DFT results

- low-density amorphous structure of InGaZnO₄ at 5.53 grams per cubic centimetre, O atom (bonded to 2 In, 1 Ga and 1 Zn; 3.98 Å from the defect) at interstitial H (charge -1; as a hydroxyl; nearest metals In at 2.6 Å, Ga at 2.6 Å, Ga at 3.1 Å, In at 3.3 Å and Ga at 3.4 Å): LAK on r2SCAN geometries (remark: such values missed their lab check; a learned potential made the glass; metals trap two of the electrons, and in HSE06 such forms are almost never as stable as charge +1) ¹⁷O QCC (C_Q) -2.13 MHz